Calculated properties

an O vacancy near the interface of monoclinic HfO2(001) on amorphous SiO2 (2.0 Å into the amorphous SiO2 from interface 1, at a site bonded to 2 Si) was studied in hybrid DFT (HSE06) (remark: one site in one model; a metastable level; this method missed its lab check), where its (+2/+1) charge transition level above the VBM of monoclinic HfO<sub>2</sub> equals 4.26 eV, its depth of the (+2/+1) transition level below the m-HfO<sub>2</sub> conduction-band edge equals 1.42 eV, its (+2/+1) charge transition level above the VBM of amorphous SiO<sub>2</sub> equals 4.81 eV and its (+2/+1) charge transition level below the CBM of amorphous SiO<sub>2</sub> equals 2.66 eV.